Computed values

DFT (r2SCAN) run on La5Nb2O12 (space group C2/m) finished: avg. on-site spring constant k of La = 194 N/m, avg. on-site spring constant k of Nb = 397 N/m, avg. on-site spring constant k of O = 150 N/m
r2SCAN+U run on brownmillerite-type Ca₂FeGaO₅ finished: avg. on-site spring constant k of Ca = 128 N/m, avg. on-site spring constant k of Fe = 260 N/m, avg. on-site spring constant k of Ga = 362 N/m, avg. on-site spring constant k of O = 189 N/m
r2SCAN+rVV10 run on Re₂O₄Cl₅ (space group P1, No. 1) finished: avg. on-site spring constant k of Re = 909 N/m, avg. on-site spring constant k of O = 342 N/m, avg. on-site spring constant k of Cl = 114 N/m
DFT (r2SCAN) run on CuMg₂O₃ (space group C2/m, No. 12) finished: avg. on-site spring constant k of Cu = 191 N/m, avg. on-site spring constant k of Mg = 182 N/m, avg. on-site spring constant k of O = 183 N/m
DFT (r2SCAN) run on Ag3Zr2F14 (space group P-1) finished: avg. on-site spring constant k of Ag = 211 N/m, avg. on-site spring constant k of Zr = 430 N/m, avg. on-site spring constant k of F = 114 N/m
DFT (r2SCAN) run on Mn₃Ni₂₀P₆ (space group Fm-3m, No. 225) finished: avg. on-site spring constant k of Mn = 87 N/m, avg. on-site spring constant k of Ni = 154 N/m, avg. on-site spring constant k of P = 281 N/m
r2SCAN+U run on Fe2SiO4 (space group R-3) finished: avg. on-site spring constant k of Fe = 165 N/m, avg. on-site spring constant k of Si = 637 N/m, avg. on-site spring constant k of O = 257 N/m
DFT (r2SCAN) run on CdO (cadmium oxide) (space group P6₃mc, No. 186) finished: avg. on-site spring constant k of Cd = 143 N/m, avg. on-site spring constant k of O = 151 N/m
r2SCAN+rVV10 run on Rb₂AgPS₄ (space group P-1, No. 2) finished: avg. on-site spring constant k of Rb = 31 N/m, avg. on-site spring constant k of Ag = 52 N/m, avg. on-site spring constant k of P = 359 N/m, avg. on-site spring constant k of S = 137 N/m
DFT (r2SCAN) run on LiPrSn (space group P6₃mc, No. 186) finished: avg. on-site spring constant k of Li = 45 N/m, avg. on-site spring constant k of Pr = 79 N/m, avg. on-site spring constant k of Sn = 79 N/m
DFT (r2SCAN) run on Ba₃LaRhO₆ (space group R-3c, No. 167) finished: avg. on-site spring constant k of Ba = 103 N/m, avg. on-site spring constant k of La = 229 N/m, avg. on-site spring constant k of Rh = 390 N/m, avg. on-site spring constant k of O = 122 N/m
r2SCAN+rVV10 run on Ag₃NbTe₄ (space group P-43m, No. 215) finished: avg. on-site spring constant k of Ag = 78 N/m, avg. on-site spring constant k of Nb = 230 N/m, avg. on-site spring constant k of Te = 125 N/m
r2SCAN+U run on BaCo(SeO₃)₂ (space group Pnma, No. 62) finished: avg. on-site spring constant k of Ba = 75 N/m, avg. on-site spring constant k of Co = 166 N/m, avg. on-site spring constant k of Se = 565 N/m, avg. on-site spring constant k of O = 218 N/m
DFT (r2SCAN) run on La₃CoAlS₇ (space group P6₃, No. 173) finished: avg. on-site spring constant k of La = 113 N/m, avg. on-site spring constant k of Co = 65 N/m, avg. on-site spring constant k of Al = 216 N/m, avg. on-site spring constant k of S = 111 N/m
r2SCAN+U run on FeTaO₄ (iron(III) tantalate) (space group P2/c, No. 13) finished: avg. on-site spring constant k of Fe = 224 N/m, avg. on-site spring constant k of Ta = 501 N/m, avg. on-site spring constant k of O = 229 N/m
r2SCAN+rVV10 run on Bi2O2(C4O4) (space group C2/m) finished: avg. on-site spring constant k of Bi = 221 N/m, avg. on-site spring constant k of C = 770 N/m, avg. on-site spring constant k of O = 319 N/m
DFT (r2SCAN) run on KNd₂NbO₆ (space group C2/m, No. 12) finished: avg. on-site spring constant k of K = 58 N/m, avg. on-site spring constant k of Nd = 210 N/m, avg. on-site spring constant k of Nb = 615 N/m, avg. on-site spring constant k of O = 185 N/m
r2SCAN+U run on Ca₂SnVO₆ (space group P2₁/c, No. 14) finished: avg. on-site spring constant k of Ca = 128 N/m, avg. on-site spring constant k of Sn = 429 N/m, avg. on-site spring constant k of V = 343 N/m, avg. on-site spring constant k of O = 190 N/m
DFT (r2SCAN) run on Be2PN3 (space group Cmc21) finished: avg. on-site spring constant k of Be = 228 N/m, avg. on-site spring constant k of P = 788 N/m, avg. on-site spring constant k of N = 441 N/m
r2SCAN+rVV10 run on Ag₂HgSI₂ (space group Cmc2₁, No. 36) finished: avg. on-site spring constant k of Ag = 41 N/m, avg. on-site spring constant k of Hg = 121 N/m, avg. on-site spring constant k of S = 147 N/m, avg. on-site spring constant k of I = 56 N/m
r2SCAN+rVV10 run on La₃BiS₆ (space group R-3, No. 148) finished: avg. on-site spring constant k of La = 121 N/m, avg. on-site spring constant k of Bi = 111 N/m, avg. on-site spring constant k of S = 87 N/m
r2SCAN+rVV10 run on MgGa₂Se₄ (magnesium gallium selenide) (space group R-3m, No. 166) finished: avg. on-site spring constant k of Mg = 93 N/m, avg. on-site spring constant k of Ga = 152 N/m, avg. on-site spring constant k of Se = 124 N/m
r2SCAN+U run on LaNiTeO6 (space group C2) finished: avg. on-site spring constant k of La = 144 N/m, avg. on-site spring constant k of Ni = 394 N/m, avg. on-site spring constant k of Te = 710 N/m, avg. on-site spring constant k of O = 219 N/m
r2SCAN+rVV10 run on Ba₃Bi₂ (space group P-3m1, No. 164) finished: avg. on-site spring constant k of Ba = 44 N/m, avg. on-site spring constant k of Bi = 55 N/m